Computed values

Within PBE+D3(BJ), a two-dimensional structure of HfZr3Se8 [Pmm2] (1L nanosheet) is found to have a cleavage energy of 0.39 J/m2. Within r2SCAN, the (100) surface of ZrOSe [P4/nmm] (9.1 Å film) is found to have a surface energy of 1.00 J/m2. Neutral hydrogen in an interstitial position in sodium perrhenate (NaReO4) [C2/c] (24-atom simulation cell) was studied in PBE, where its calculated widest gap near the Fermi level equals 2.750 eV and its calculated gap between filled and empty levels equals 0.479 eV. A (10-10)-oriented surface of dihafnium sulfide (Hf2S) [P63/mmc] (8.8 Å thin film) was studied in PBE, where its surface energy equals 2.03 J/m2.